Compound & Space group & System & Method & Calculated VBM–CBM gap [eV] \\
\hline
WMoIrCo & Pmmm & +1.2% biaxial strain in the (001) plane & HISS & 0.00 \\